{"compound": "near-interface oxygen vacancy in a-HfO2/a-SiO2", "system": "5.5 Å into the amorphous HfO2 from interface 1, at a site bonded to 3 Hf", "method": "TASK", "remark": "one site in one model; a lower structure may be missing; the same calculation in HSE06 missed its lab check", "(+2/+1) charge transition level above the a-HfO2 VBM [eV]": 3.23}